Computed values

With r²SCAN with HSE06 band edges, we obtain for Sr vacancy in Sr2Sn (Pnma) (site 4c at 0.02 0.25 0.18, in the growth that favours it most) a defect formation energy of the +2 charge state for EF at the valence band edge of 2.45 eV, a defect formation energy of the 0 charge state for EF at the valence band edge of 1.92 eV, a defect formation energy of the -1 charge state for EF at the valence band edge of 1.93 eV and a defect formation energy of the -2 charge state for EF at the valence band edge of 1.98 eV.
With r²SCAN with HSE06 band edges, we obtain for the point defect H_i in BaGa2Ge2O8 (No. 14) (under the most favorable growth conditions for the defect) a defect formation energy of the +1 charge state for EF at the valence band edge of -2.42 eV and a defect formation energy of the -1 charge state for EF at the valence band edge of 6.14 eV.